Simulation summary

SrFeRuO6 (space group P312, #149) by r²SCAN+U => incompressibility 106 GPa
BaMgMnF7 (space group P21/c, #14) by r²SCAN+U => electric field gradient V_zz at Ba -7.05 ×10²¹ V/m², quadrupole asymmetry parameter for barium 0.67, absolute value of eQV_zz/h at the barium nucleus 40.2 MHz, highest Ba NQR frequency 21.6 MHz, electric field gradient V_zz at Mg 0.95 ×10²¹ V/m², quadrupole asymmetry parameter for magnesium 0.62
PrNdPm2N4 (space group P2/m) by r²SCAN => CBM effective mass 0.12 mₑ
C8H7N3O4 (space group P-1, #2) by r²SCAN+rVV10 => E_form -0.34 eV per atom
LaRuZn2 (space group Pnma, #62) by r²SCAN => 5d orbital population per La atom (occupied states) 2.6, normalized first moment of the occupied La 5d projected density of states about E_F -2.37 eV, 4f orbital population per La atom (occupied states) 0.2, normalized first moment of the occupied La 4f projected density of states about E_F -1.51 eV, 4d orbital population per Ru atom (occupied states) 7.8, normalized first moment of the occupied Ru 4d projected density of states about E_F -1.80 eV
BaSrZn (space group P4/nmm, #129) by r²SCAN+rVV10 => incompressibility 18 GPa
RuRhPd2 (space group R3m, #160), Ru-99 Moessbauer spectrometry by r²SCAN => Ru Mössbauer shift δ (w.r.t. Ru metal) -0.06 mm/s, Mössbauer quadrupole coupling of ruthenium 0.24 mm/s, electric field gradient V_zz at Ru 3.06 ×10²¹ V/m², quadrupole asymmetry parameter for ruthenium 0.00
BaGaSn (space group P3m1, #156) by r²SCAN => DOS at E_F with SOC 0.43 per eV per atom